DFT results

According to r2SCAN+U with the gap of HSE06, with independent particles, hexagonal BaHfSe₃ in P6₃/mmc, hexagonal (gap: HSE06, wavelength: 248, period: 100, width: 30, height: 150) has an index of refraction of the film at 248 nm of 2.36 and an optical constant k of the film at 248 nm of 1.64.
At the HSE06+D3 level, trigonal InGeSe in P-3m1, trigonal shows a net magnetic moment μ of 0.00 μB/atom.
According to r2SCAN+U, MgBeTi2V2O8 in Cmc21 has an enthalpy of formation of -2.91 eV per atom.
According to r2SCAN meta-GGA, tetragonal ErYSe₂ in P4/mmm, tetragonal has an enthalpy of formation of -1.98 eV per atom.